Crystal  Symmetry  Theory  Coefficient of linear thermal expansion parallel to c at 300 K (machine learning force field) [10⁻⁶/K]
CoYB4  #55  a learned potential, quasi-harmonic to first order, on a structure that the potential relaxed and DFT didn't  10.3
YK3B2O6  #60  a learned potential, quasi-harmonic to first order, on a structure that the potential relaxed and DFT didn't  -2.1
Mg2Rh2Ge  P4/mbm  a learned potential, quasi-harmonic to first order, on a structure that the potential relaxed and DFT didn't  12.8
NiAlSi2  P3m1  a learned potential, quasi-harmonic to first order, on a structure that the potential relaxed and DFT didn't  7.5
Pb3Zr5P  #193  a learned potential, quasi-harmonic to first order, on a structure that the potential relaxed and DFT didn't  12.4
SnZr7  #187  a learned potential, quasi-harmonic to first order, on a structure that the potential relaxed and DFT didn't  8.0
BiPbPd3Dy2  #160  a learned potential, quasi-harmonic to first order, on a structure that the potential relaxed and DFT didn't  6.4
Li4MgRh6Sb6  Im-3m  a learned potential, quasi-harmonic to first order, on a structure that the potential relaxed and DFT didn't  11.3
Zr5Sb3P  #193  a learned potential, quasi-harmonic to first order, on a structure that the potential relaxed and DFT didn't  14.7
Co2MgLuB8  #38  PET-OMat, quasi-harmonic to first order, on a structure that the potential relaxed and DFT didn't  5.5
GdNi4B4  P42/n  a learned potential, quasi-harmonic to first order, on a structure that the potential relaxed and DFT didn't  10.5
HfCu2Si2  I4/mmm  PET-OMAD, quasi-harmonic to first order, on a structure that the potential relaxed and DFT didn't  14.7
DyLaO3  #156  PET-OMat, quasi-harmonic to first order, on a structure that the potential relaxed and DFT didn't  16.9
PdLuAs  #194  a learned potential, quasi-harmonic to first order, on a structure that the potential relaxed and DFT didn't  14.9
Co5LaP3  #63  a learned potential, quasi-harmonic to first order, on a structure that the potential relaxed and DFT didn't  7.4
Zr3Nb2Sn4  P63/mcm  a learned potential, quasi-harmonic to first order, on a structure that the potential relaxed and DFT didn't  7.6